First-principles data

r2SCAN+rVV10 gives a single V adatom on clean MgO(100) (remark: this method missed its lab check on barriers; functionals disagree on its spin) an adatom migration barrier for hopping in the most favorable direction of 0.397 eV. HSE06 on r2SCAN geometries predicts that InSb (F-43m) at a substitutional Ca doping level of 4.5×10²⁰ cm⁻³ (In-site dopant fraction x = 3.12%) (non-SOC calculation, ordered array of charge-neutral dopants, undoped r2SCAN+rVV10 cell parameters) (remark: not checked against measurements) has a penetration of the Fermi level into the valence band of 0.183 eV and a Fermi level position below the conduction band minimum of 0.569 eV. harmonic transition-state theory on optB88-vdW//rev-vdW-DF2 gives the reaction N2H4* → 2 NH2* on Rh(211) precovered with 1.7 hfac per nm² (1.78 nm² cell, hfac: hexafluoroacetylacetonate) (remark: the same calculation in rev-vdW-DF2 missed its lab check on clean surfaces' barriers; the layer has a lower arrangement that the search missed; the search may have missed a lower arrangement of the layer) a log10(k_rev/s⁻¹) at 300 °C, per site at unit coverages of -5.7. transition-state theory with Eckart tunneling on ωB97M-V//ωB97X-D3(BJ) (ωB97X-V for some structures) gives the gas-phase protolysis WH2(O)F2 + H2 → WH3(O)F + HF (remark: this method missed its lab check on rates) a common logarithm of the high-pressure limiting rate coefficient in cm³ molecule⁻¹ s⁻¹ at 100 °C of -28.0, a common logarithm of the high-pressure limiting rate coefficient in cm³ molecule⁻¹ s⁻¹ at 200 °C of -24.6, a common logarithm of the high-pressure limiting rate coefficient in cm³ molecule⁻¹ s⁻¹ at 300 °C of -22.5 and a common logarithm of the high-pressure limiting rate coefficient in cm³ molecule⁻¹ s⁻¹ at 400 °C of -20.9. DFT-PBEsol predicts that the band of the symmetric Pt-C stretch of CH3 bonded to Pt (one mode per cell) at the reacting site after the step Pt(MeCp)Me3 → C9H15Pt* + H* (Pt(MeCp)Me3 dissociates at a C-H bond of the ring's methyl) on O/Ir(111) at θ = 1/4 ML, fcc hollow sites, (2×2) (cell covering 1.0 square nanometres) (remark: not checked against measurements; the product may have lower forms) has an absolute IR intensity A per cell (E-field perpendicular to the surface) of 5.6 km/mol. DFT-r2SCAN predicts that Br solute at the CSL-matched Cu(111)‖Ru(0001) interface (A = 0.72 nm² per solute, coincidence lattice of 13:12 surface meshes, azimuthal rotation 16.1°, Ru strained by -2.7% and -2.7%) (remark: this method missed its lab check; an idealized interface, with no sites tried inside the Ru; the conductor would break within itself first) has a ΔW_sep per solute atom (Rice-Wang), solute on the Cu fracture surface, negative for embrittlement of -3.80 eV and a work of separation with solute minus that without, per area (solute on the Cu side of the fracture) of -0.85 J m-2. ωB97X-D3(BJ) predicts that the gas-phase abstraction Ir(acac)3 + CH3 → Ir(CH3C(O)CHC(CH2)O)(acac)2 + CH4 (acac: acetylacetonate) has an entropy of activation at 298 K and 1 bar (doublet pathway, from separated reactants) of -133.0 J/(mol K) and a zero-point energy of the doublet transition state relative to the separated reactants of -1.8 kJ/mol. DFT-r2SCAN gives Ga-site Au (Au(Ga)) in ordered Ga0.75Al0.25P (P-43m, #215) (alloy with an ordered atomic arrangement) a nearest-neighbour Au–P distance, charge state -1 of 2.41 Å, an Au displacement from the ideal lattice site, charge state -1 of 0.02 Å, a nearest-neighbour Au–P distance, charge state -2 of 2.41 Å and an Au displacement from the ideal lattice site, charge state -2 of 0.02 Å. r2SCAN with semicore states predicts that an In atom (bonded to 6 O at 2.06 to 2.38 Å) in a-InGaO (In:Ga = 1:2) (pristine, quenched model 6) (remark: such values missed their lab check, which had only other elements; a learned potential made the glass) has a ¹¹⁵In quadrupolar coupling constant C_Q of -326 MHz. HSE06-D3(BJ)//r2SCAN+rVV10 predicts that the ligand transfer O* + COF2 → O-COF* + F*, which hands F to a top Al atom (originally bonded to 3 O) on bare α-Al2O3(0001) (1.37 nm² cell) (remark: not checked against measurements; a barrierless path may exist; a higher saddle may lie on the way; the saddle covers only a later part of the step; the saddle covers only part of the step) has a reverse activation barrier, Ea,rev of 1.29 eV. binary-encounter-Bethe (BEB) theory on G0W0 levels//ωB97X-D3(BJ) gives gaseous V(OH)3 (name: trihydroxovanadium) (remark: not checked against measurements) a total electron-impact ionization cross section Q_ion(10 eV) of 0.0798 Å², a total electron-impact ionization cross section Q_ion(12 eV) of 0.284 Å², a total electron-impact ionization cross section Q_ion(15 eV) of 1.42 Å², a total electron-impact ionization cross section Q_ion(20 eV) of 3.47 Å², a total electron-impact ionization cross section Q_ion(30 eV) of 6.40 Å² and a total electron-impact ionization cross section Q_ion(50 eV) of 9.16 Å². DFT-HSE06 predicts that Ga-site vanadium in InGaZnO4 (P2/m, #10) (spin-1 center with charge 0 and pseudo-Cs symmetry, Ga/Zn row-ordered model) has a sum of Ga atomic spin populations of 0.01 electrons, a sum of In atomic spin populations of 0.01 electrons, a sum of O atomic spin populations of 0.12 electrons, a sum of V atomic spin populations of 1.85 electrons and a sum of Zn atomic spin populations of 0.01 electrons.